First-principles data

PbGe11 in P3m1
functional: GGA-PBE
energy of formation: 0.09 eV/atom

cubic perovskite strontium ferrate(IV) in Pm-3m, no. 221, FM ordering
functional: PW91
remark: doubtful: it includes the strain energy of another functional's geometry
energy of formation: -2.02 eV/atom

Sn2Ge2SeTe3 in Pm
functional: PBE+D2
remark: doubtful: it includes the strain energy of another functional's geometry
energy of formation: -0.24 eV/atom

antiperovskite La3AlN in Pm-3m
functional: MACE-MPA-0 (machine-learned potential)
energy of formation: -0.79 eV/atom

In2B3N5 in C2, no. 5
functional: PET-MAD-S 1.6 (machine-learned potential)
energy of formation: -0.50 eV/atom

ordered TaSi0.5Ge0.5 in Pmmm, no. 47
functional: WC
remark: doubtful: it includes the strain energy of another functional's geometry
energy of formation: -0.18 eV/atom

TlGaSeTe in R3m, no. 160
functional: PBE+D3(BJ)
energy of formation: -0.18 eV/atom

Zr3W3Al2C4 in P-3m1, no. 164
functional: DFT-LDA
remark: doubtful: it includes the strain energy of another functional's geometry
energy of formation: -0.45 eV/atom